{"formula": "monoclinic SnBrI3", "sg": "#4", "xc": "PET-OMAD-S+D3(BJ) (machine-learned potential)", "remark": "without LO-TO splitting", "maximum zone-center phonon frequency (no LO-TO splitting) [1/cm]": 253}
{"formula": "tetragonal NiB", "sg": "#141", "xc": "WC", "density of states N(E) averaged over approximately E_F ± 0.2 eV [states/eV per atom]": 0.583}